Simulation summary

r2SCAN meta-GGA predicts that Ti2CN (#2) has a density of states within about 0.4 eV of the Fermi level of 0.298 states/eV per atom.

DFT (PBE) predicts that CaF2-type NiSi2 (111) (15.6 Å film) (remark: doubtful: it includes the strain energy of another functional's geometry) has a surface energy of 1.03 J/m2.

EAM (force field) gives Ni2Pd (#164) a shear modulus (Hill average) of 53.41 GPa, a Young's modulus (Hill average) of 142.7 GPa, an elastic constant C11 of 233.5 GPa, an elastic constant C12 of 108.5 GPa, an elastic constant C13 of 92.08 GPa and an elastic constant C33 of 248.4 GPa.

WC gives GaInTe5 (#82) (remark: doubtful) an electron effective mass of 0.17 m_e.

DFT (PBE) predicts that FeAuSe2 (#160) has a density of states within about 0.2 eV of the Fermi level of 1.063 states/eV per atom, a mean Fermi velocity of 2.158 10⁵ m/s, a spin polarisation near the Fermi level of -44.29 % and a largest spin moment on one atom of 3.110 μB.

EAM (force field) predicts that AgCuAl2 (P-6m2) (remark: doubtful: it relaxed to a cell whose proportions differ from the given one's by over 8%) has a shear modulus (Hill average) of 29.18 GPa, a Young's modulus (Hill average) of 80.00 GPa, an elastic constant C11 of 168.1 GPa, an elastic constant C12 of 99.47 GPa, an elastic constant C13 of 71.21 GPa and an elastic constant C33 of 128.3 GPa.

MACE-MPA-0 (machine-learned potential) predicts that a two-dimensional crystal of RhTaTe4 (#31) (1 layer) (remark: doubtful: it includes the strain energy of another functional's geometry) has a formation energy of -0.41 eV/atom.

DFT (PBE) gives neutral antisite niobium on the molybdenum sublattice in NbMoN2 (#187) (36-atom cell) a mean outward shift of the defect site's first shell of neighbours of 0.011 Å and a largest shift of a host atom of 0.011 Å.

PET-OMat-S (machine-learned potential) predicts that zinc-blende BiIn (110) (19.3 Å film) has a surface energy of 0.24 J/m2.

DFT (PBEsol) predicts that the (001) surface of ScAlN2 (I41/amd) (8.3 Å film) has a surface energy of 1.55 J/m2.

PBEsol+D3(BJ) gives a neutral aluminum vacancy defect (site 3 of 3) in ordered Ga0.25Al0.75P0.75As0.25 (#25) (32-atom cell) (remark: doubtful: the cell, or its vacuum, may be too small for this result) a net spin moment of the cell of 0.951 μB and a largest spin moment on one atom of 0.123 μB.

r2SCAN+rVV10 predicts that a neutral interstitial hydrogen atom in AgSrAs (#194) (24-atom cell, from the pure elements) (remark: doubtful: it includes the strain energy of another functional's geometry) has a formation energy of 0.76 eV.

DFT (PBEsol) gives WHfN2 (10-10) (#164) (10.1 Å film) a surface energy of 0.53 J/m2.

PBE+D3 gives a sulfur dopant on a nitrogen site (site 4 of 4) in alpha-Si3N4 (1 in 16) (remark: doubtful: the moment doesn't fit the electron count, so bands are partly filled on this k-mesh) a net spin moment of the cell of 0.889 μB and a largest spin moment on one atom of 0.195 μB.

PBE0@PBE gives Ga3As2P (#119) a computed widest gap near the Fermi level of 2.312 eV and a computed gap between filled and empty levels of 2.312 eV.

DFT (PBE) predicts that Li2AgIn2 (R3m) has a formation energy of -0.25 eV/atom.

PET-MAD-S 1.6 (machine-learned potential) gives an aluminum dopant on a cadmium site in ordered Mg0.2Cd0.2Zn0.6O (#160) (1 in 4) a substitution energy of -5.01 eV.

DFT-LDA predicts that a neutral native nickel interstitial in Ni3RuSi8 (#65) (24-atom cell) has a density of states within about 0.4 eV of the Fermi level of 0.285 states/eV per atom.

PBE+D3(BJ) predicts that a sheet of Bi4Sb2Te9 (Cm) (2 layers) (remark: doubtful) has an electron affinity of 4.34 eV.

PBEsol+D3(BJ) gives a two-dimensional crystal of ordered Sb2Se2.5S0.5 an ionization potential of 5.56 eV.

r2SCAN meta-GGA predicts that a neutral sulfur vacancy defect in a sheet of SnS2 (36-atom cell, Sn-rich) (remark: doubtful: it includes the strain energy of another functional's geometry) has a formation energy of 1.30 eV.

PET-OMat-S (machine-learned potential) predicts that In4La3Ca (#107) has a transverse speed of sound in a polycrystal of 1.890 km/s and an elastic Debye temperature of 200.8 K.

PET-OMat-S (machine-learned potential) predicts that the (010) surface of MnP-type PdSi (Pnma) (3.5 Å film) has a surface energy of 1.16 J/m2.

MACE-MPA-0+D3(BJ) (machine-learned potential) predicts that B4 MgO (11-20) (5.0 Å film) has a surface energy of 1.71 J/m2. As measured, MgO (Fm-3m) has a surface energy of 1.2 J/m² (298 K).

DFT (PBEsol) gives AlYO3 (100) (#62) (10.7 Å film) an electron affinity of 2.75 eV.

r2SCAN meta-GGA predicts that AlCuTi (#156) has a computed gap between filled and empty levels of 0.000 eV.

DFT (PBE) gives P substituting for Si (site 4 of 5) in Ge7Si5 (P3m1) (1 in 15) (remark: doubtful) a net spin moment of the cell of 0.364 μB and a largest spin moment on one atom of 0.023 μB.

rSCAN gives GaBiIn2O6 (#146) (remark: doubtful: it includes the strain energy of another functional's geometry) an energy of mixing from In3GaO6 and Bi3GaO6 in the R3 structure of 1.003 meV/atom.

SCC-DFTB (tight binding) gives Ag (11-20) (#166) (5.7 Å film) a density of states within about 0.2 eV of the Fermi level of 0.336 states/eV per atom.

r2SCAN+D4 gives η2-CuAl (#12) a density of states within about 0.4 eV of the Fermi level of 0.182 states/eV per atom.

DFT (PBEsol) gives NiPtGe2 (#31) a density of states within about 0.2 eV of the Fermi level of 0.303 states/eV per atom.

PBE+D3(BJ) predicts that a nitrogen dopant on an oxygen site (6-fold site) in ordered Rb0.5Na0.5HO (#6) (1 in 12) has a net spin moment of the cell of 1 μB and a largest spin moment on one atom of 0.593 μB.